{"compound": "Ru_i in a-Si:H ([H] = 10 at.%)", "system": "charge +2, Fermi level at the gap centre, ⟨lowest-energy site⟩ averaged over the simulation cells", "method": "PBEsol on r2SCAN geometries", "remark": "not checked against measurements; a learned potential made the glass; charge or spin leaves the guest in some cells; the glass settled further in some cells", "solution energy (against bulk Ru) [eV]": 0.34, "solution energy (against a free Ru atom) [eV]": -7.43}
{"compound": "an extra Ru atom in amorphous ZrO2", "system": "charge 0, mean over cells' lowest sites", "method": "r2SCAN", "remark": "not checked against measurements; a learned potential made the glass", "solution energy (against bulk Ru) [eV]": 2.94, "solution energy (against a free Ru atom) [eV]": -3.34}